Computed values

Task: estimate the vdW-DF result for cubic MgScAuCu in F-43m.
Answer: DOS within ~0.2 eV of EF 0.649 states/eV per atom and Fermi velocity averaged over the Fermi surface 5.374 10⁵ m/s

Q: What does GGA-PBEsol give for tetragonal Co2PdPt5 in I4/mmm (uniaxial [001] strain of +1.2%)?
A: The DOS within ~0.2 eV of EF is 1.377 states/eV per atom, the spin polarization near the Fermi level is -46.97 %, the maximum atom-resolved spin moment is 1.949 Bohr magnetons and the uniaxial normal stress (compression negative) is 2.601 GPa.

Q: What does HSE give for trigonal MgAu2ZnAl in P3m1?
A: The DOS within ~0.2 eV of EF is 0.207 states/eV per atom.

Task: estimate the HSEsol result for tetragonal TaNbCu3Al3 in P4mm.
Answer: DOS within ~0.2 eV of EF 0.338 states/eV per atom, Hill shear modulus 71.77 GPa, Young's modulus (Voigt–Reuss–Hill average) 185.7 GPa, C11 221.3 GPa, C12 124.2 GPa and C13 112.1 GPa

Q: What does r²SCAN give for Nb3Pd2 in I4/mmm (+3% biaxial strain in the (001) plane, other dimensions held)?
A: The DOS within ~0.2 eV of EF is 0.848 states/eV per atom, the E(ε) − E(0) is 39.58 meV/atom and the average in-plane stress (tensile positive) is 11.77 GPa.

Task: estimate the rev-vdW-DF2 result for tetragonal FeAu2Rh in I-4m2 (under 4 GPa pressure).
Answer: DOS within ~0.2 eV of EF 0.672 states/eV per atom, Fermi velocity averaged over the Fermi surface 3.794 10⁵ m/s, spin polarization near the Fermi level -38.69 % and maximum atom-resolved spin moment 3.071 Bohr magnetons

Task: estimate the r²SCAN result for cubic TaAl in P2_13.
Answer: DOS within ~0.2 eV of EF 0.750 states/eV per atom

Task: estimate the HSE result for rock-salt InP in Fm-3m (-0.75% uniaxial strain along [111]).
Answer: DOS within ~0.2 eV of EF 0.441 states/eV per atom, Fermi velocity averaged over the Fermi surface 7.690 10⁵ m/s, E(ε) − E(0) 0.276 meV/atom and uniaxial normal stress (compression negative) -0.654 GPa

Task: estimate the r²SCAN+rVV10 result for ScGe2GaSe5 in P3m1.
Answer: DOS within ~0.2 eV of EF 0.315 states/eV per atom

Task: estimate the HSE result for tetragonal Hf2RuN3 in I4/mmm.
Answer: DOS within ~0.2 eV of EF 0.159 states/eV per atom

Q: What does r²SCAN+SOC give for trigonal Ta2Mo2CN in P-3m1?
A: The DOS within ~0.2 eV of EF is 0.546 states/eV per atom.

Task: estimate the r²SCAN+SOC result for SrPtZn2 in R-3m (on the lattice of SrPtAl2).
Answer: DOS within ~0.2 eV of EF 0.443 states/eV per atom and Fermi velocity averaged over the Fermi surface 6.045 10⁵ m/s

Task: estimate the r²SCAN result for rhombohedral La4Mg3Ga in R-3m (uniaxial [1-100] strain of +1.5%).
Answer: DOS within ~0.2 eV of EF 1.067 states/eV per atom, E(ε) − E(0) 1.229 meV/atom and uniaxial normal stress (compression negative) 0.805 GPa

Q: What does GGA-PBEsol give for cubic TaHfWMo in F-43m?
A: The DOS within ~0.2 eV of EF is 1.122 states/eV per atom, the Fermi velocity averaged over the Fermi surface is 5.655 10⁵ m/s, the Hill shear modulus is 64.47 GPa, the Young's modulus (Voigt–Reuss–Hill average) is 175.9 GPa, the C11 is 309.8 GPa and the C12 is 168.2 GPa.

Q: What does HSEsol give for Ta2PtPd in Cmmm (+1.5% biaxial strain in the (001) plane)?
A: The DOS within ~0.2 eV of EF is 0.476 states/eV per atom, the Fermi velocity averaged over the Fermi surface is 6.639 10⁵ m/s and the average in-plane stress (tensile positive) is 8.228 GPa.

Task: estimate the AM05 result for tetragonal LaSc4 in I4/mmm (uniaxial [001] strain of -1.2%).
Answer: DOS within ~0.2 eV of EF 1.871 states/eV per atom

Q: What does HISS+SOC give for trigonal ScHf2N3 in P-3m1?
A: The DOS within ~0.2 eV of EF is 0.198 states/eV per atom.

Task: estimate the r²SCAN result for cubic HfRuCoAl in F-43m.
Answer: DOS within ~0.2 eV of EF 0.058 states/eV per atom

Q: What does rev-vdW-DF2 give for Ba2MgIn3 in Cm (at 2 GPa)?
A: The DOS within ~0.2 eV of EF is 0.531 states/eV per atom.

Task: estimate the HSE result for SrZnPd2Ga in I-4m2.
Answer: DOS within ~0.2 eV of EF 0.355 states/eV per atom

Task: estimate the HSE result for Zr2Al in I4/mcm (+4.5% uniaxial strain along [100], other dimensions held).
Answer: DOS within ~0.2 eV of EF 0.877 states/eV per atom, E(ε) − E(0) 17.80 meV/atom and uniaxial normal stress (compression negative) 6.113 GPa

Q: What does HSE give for Be5Sc in P6/mmm?
A: The DOS within ~0.2 eV of EF is 0.195 states/eV per atom.

Task: estimate the r²SCAN result for cubic Ta2WMo in Fm-3m.
Answer: DOS within ~0.2 eV of EF 0.718 states/eV per atom and Fermi velocity averaged over the Fermi surface 6.757 10⁵ m/s

Q: What does GGA-PBEsol give for orthorhombic HfRh in Pmma?
A: The DOS within ~0.2 eV of EF is 0.816 states/eV per atom, the Fermi velocity averaged over the Fermi surface is 4.999 10⁵ m/s, the direction-averaged ωp is 6.233 eV and the product of resistivity and electron mean free path, averaged over directions is 7.250 10⁻¹⁶ Ω m².

Task: estimate the r²SCAN+SOC result for cubic Y2ZnIn in Fm-3m ((110) plane strained biaxially by +1.5%).
Answer: DOS within ~0.2 eV of EF 0.651 states/eV per atom, Fermi velocity averaged over the Fermi surface 3.760 10⁵ m/s, E(ε) − E(0) 4.559 meV/atom and average in-plane stress (tensile positive) 1.934 GPa

Q: What does GGA-PBEsol give for L12 TaRh3 (+2.4% uniaxial deformation along [001], cell otherwise fixed)?
A: The DOS within ~0.2 eV of EF is 0.547 states/eV per atom, the Fermi velocity averaged over the Fermi surface is 5.160 10⁵ m/s, the E(ε) − E(0) is 11.46 meV/atom and the uniaxial normal stress (compression negative) is 10.44 GPa.

Q: What does GGA-PBEsol give for tetragonal MnCo3Ga4 in P4/mmm (uniaxial [001] strain of +1%)?
A: The DOS within ~0.2 eV of EF is 0.425 states/eV per atom, the spin polarization near the Fermi level is -3.35 %, the maximum atom-resolved spin moment is 2.396 Bohr magnetons, the E(ε) − E(0) is 0.233 meV/atom and the uniaxial normal stress (compression negative) is 0.774 GPa.

Task: estimate the r²SCAN result for trigonal SnPbSi in P3m1.
Answer: DOS within ~0.2 eV of EF 0.133 states/eV per atom

Q: What does GGA-PBEsol give for Al4N3As in Pmm2?
A: The DOS within ~0.2 eV of EF is 0.109 states/eV per atom.

Task: estimate the v2-sregTM result for rhombohedral CuSn2Sb in R-3m (at the lattice parameters of AuSn2Sb).
Answer: DOS within ~0.2 eV of EF 0.517 states/eV per atom and Fermi velocity averaged over the Fermi surface 8.726 10⁵ m/s

Task: estimate the r²SCAN result for Mg3ZrAg4 in P4/mmm.
Answer: DOS within ~0.2 eV of EF 0.494 states/eV per atom

Task: estimate the LDA result for tetragonal Ni4GeSi in P4/mmm (remark: doubtful).
Answer: DOS within ~0.2 eV of EF 0.400 states/eV per atom